DFT results

MgMoO4 (C2/c) | r2SCAN+rVV10 | principal EFG component V_zz at the Mg site: 0.94 ×10²¹ V/m² | EFG asymmetry (Mg): 0.32 | magnitude of C_Q(Mg): 4.52 MHz | max. NQR freq. (Mg): 1.33 MHz | principal EFG component V_zz at the Mo site: 13.2 ×10²¹ V/m² | EFG asymmetry (Mo): 0.47
La₂CuZn₃ (Fmmm) | r²SCAN | principal EFG component V_zz at the Cu site: 7.48 ×10²¹ V/m² | EFG asymmetry (Cu): 0.07 | magnitude of C_Q(Cu): 39.8 MHz | max. NQR freq. (Cu): 19.9 MHz
barium tellurite (BaTeO₃) (Pnma) | r²SCAN | principal EFG component V_zz at the Ba site: 7.92 ×10²¹ V/m² | EFG asymmetry (Ba): 0.46 | magnitude of C_Q(Ba): 45.2 MHz | max. NQR freq. (Ba): 23.4 MHz | principal EFG component V_zz at the Te site: -42.5 ×10²¹ V/m² | EFG asymmetry (Te): 0.12
Na₃LaEr₂Te₆ (C2/m) | r2SCAN+rVV10 | principal EFG component V_zz at the La site: 1.55 ×10²¹ V/m² | EFG asymmetry (La): 0.17 | magnitude of C_Q(La): 7.73 MHz | max. NQR freq. (La): 1.65 MHz
C20H14ClNO4 (P-1) | r2SCAN+rVV10 | principal EFG component V_zz at the N site: -4.15 ×10²¹ V/m² | EFG asymmetry (N): 0.24 | magnitude of C_Q(N): 2.05 MHz | max. NQR freq. (N): 1.66 MHz | principal EFG component V_zz at the Cl site: 34.9 ×10²¹ V/m² | EFG asymmetry (Cl): 0.10
Sr7La (Fm-3m) | r²SCAN | principal EFG component V_zz at the La site: 0.00 ×10²¹ V/m²
YZnIn (P6₃mc) | r²SCAN | principal EFG component V_zz at the Y site: -3.55 ×10²¹ V/m² | EFG asymmetry (Y): 0.00 | principal EFG component V_zz at the Zn site: 2.64 ×10²¹ V/m² | EFG asymmetry (Zn): 0.00 | magnitude of C_Q(Zn): 7.79 MHz | max. NQR freq. (Zn): 2.34 MHz
Sr₂FeSbO₆ (P2₁/c) | r2SCAN+U | principal EFG component V_zz at the Sb site: 0.47 ×10²¹ V/m² | EFG asymmetry (Sb): 0.21 | magnitude of C_Q(Sb): 6.19 MHz | max. NQR freq. (Sb): 1.84 MHz
Sr₂CaWO₆ (Pmmn) | r²SCAN | principal EFG component V_zz at the Sr site: -2.68 ×10²¹ V/m² | EFG asymmetry (Sr): 0.95 | magnitude of C_Q(Sr): 19.8 MHz | max. NQR freq. (Sr): 3.04 MHz | principal EFG component V_zz at the Ca site: -1.05 ×10²¹ V/m² | EFG asymmetry (Ca): 0.92
Ca₂AgIn₈ (P4/mmm) | r²SCAN | principal EFG component V_zz at the Ag site: 0.10 ×10²¹ V/m² | EFG asymmetry (Ag): 0.00
RbTl₄Br₅ (Immm) | r2SCAN+rVV10 | principal EFG component V_zz at the Rb site: 1.03 ×10²¹ V/m² | EFG asymmetry (Rb): 0.98 | magnitude of C_Q(Rb): 3.31 MHz | max. NQR freq. (Rb): 1.90 MHz
Li₂Ca₅F₁₂ (C2/m) | r²SCAN | principal EFG component V_zz at the Li site: -0.068 ×10²¹ V/m² | EFG asymmetry (Li): 0.13 | magnitude of C_Q(Li): 0.066 MHz | max. NQR freq. (Li): 0.033 MHz
Rb₂TlBiF₆ (P2₁/c) | r²SCAN | principal EFG component V_zz at the Bi site: 3.67 ×10²¹ V/m² | EFG asymmetry (Bi): 0.32 | magnitude of C_Q(Bi): 37.4 MHz | max. NQR freq. (Bi): 6.18 MHz
CsCoF₆ (C2/m) | r2SCAN+U | principal EFG component V_zz at the Cs site: 4.44 ×10²¹ V/m² | EFG asymmetry (Cs): 0.39 | magnitude of C_Q(Cs): 0.368 MHz | max. NQR freq. (Cs): 0.078 MHz | principal EFG component V_zz at the Co site: 18.8 ×10²¹ V/m² | EFG asymmetry (Co): 0.01
TlSmSe₂ (R3̄m) | r2SCAN+rVV10 | principal EFG component V_zz at the Tl site: -5.39 ×10²¹ V/m² | EFG asymmetry (Tl): 0.00 | principal EFG component V_zz at the Se site: 2.38 ×10²¹ V/m² | EFG asymmetry (Se): 0.00
YZr₂Rh₂ (I4/mmm) | r²SCAN | principal EFG component V_zz at the Y site: 2.36 ×10²¹ V/m² | EFG asymmetry (Y): 0.00 | principal EFG component V_zz at the Zr site: 7.98 ×10²¹ V/m² | EFG asymmetry (Zr): 0.00 | magnitude of C_Q(Zr): 34.0 MHz | max. NQR freq. (Zr): 10.2 MHz